When F on O's site in amorphous InGaZnO4 of low density (5.53 g/cm³) (at an O site originally bonded to Ga at 1.90 Å, Zn at 2.02 Å, In at 2.11 Å, Zn at 2.12 Å) is calculated with DFT-HSE06 (remark: a learned potential made the glass; not checked against measurements; one site in one model), the reaction energy of filling the O vacancy (negative if favourable) (from ½F2, charge 0 when empty and +1 when filled, Fermi level at the conduction band minimum) is -4.19 eV and the reaction energy of filling the O vacancy (negative if favourable) (from ½F2, charge +2 when empty and +1 when filled, Fermi level at the conduction band minimum) is -4.08 eV.
We ran B3LYP-D4/C-PCM with no outer waters on the uncharged aqueous species [Hf(C3H2O4)2(H2O)3] (distorted pentagonal bipyramidal, singlet, ligand bound by 4 carboxyl O; ligand, in any protonation state: malonate) and found that its highest harmonic wavenumber is 3823 cm-1.
When the etch step (*O)2SiF2 + FNO(g) → (*O)SiF3 + *ONO (FNO breaking the Si-O back bond) on (0001)-oriented α-quartz (SiO2) with 9.7 × 10¹⁴ geminal surface hydroxyls per cm² (simulation cell of 1.44 nm²) is calculated with transition-state theory on r2SCAN+rVV10 (remark: this method missed its lab check on barriers; a lower path may exist), the log10 of the rate of crossing the barrier in s⁻¹ (from the gas at 1 Torr, per free site, 25 °C) is -8.7, the log10 of the rate of crossing the barrier in s⁻¹ (from the gas at 1 Torr, per free site, 250 °C) is -4.8, the log10 of the rate of crossing the barrier in s⁻¹ (from the gas at 1 Torr, per free site, 600 °C) is -2.6, the log10 of the rate constant of crossing the barrier in s⁻¹ (from the adsorbed state, 25 °C) is -5.0, the log10 of the rate constant of crossing the barrier in s⁻¹ (from the adsorbed state, 250 °C) is 1.8 and the log10 of the rate constant of crossing the barrier in s⁻¹ (from the adsorbed state, 600 °C) is 5.4.
We ran RPBE on H solute at the Σ9(114)[1-10] STGB in bcc W (0.85 nm² per solute atom) (remark: the same calculation in r2SCAN missed its lab check) and found that its segregation energy from an interstitial site in bulk W (negative if bound) (most stable site) is -1.02 eV.